Calculated properties

C15H23NO (No. 5) was studied in r2SCAN+rVV10, where its main component V_zz of the EFG tensor at O equals -17.0 ×10²¹ V/m², its O quadrupolar asymmetry parameter η_Q equals 0.85, its absolute value of the nuclear quadrupole coupling constant of oxygen equals 10.5 MHz, its maximum oxygen nuclear quadrupole resonance (NQR) frequency equals 2.86 MHz, its main component V_zz of the EFG tensor at N equals -8.67 ×10²¹ V/m² and its N quadrupolar asymmetry parameter η_Q equals 0.69.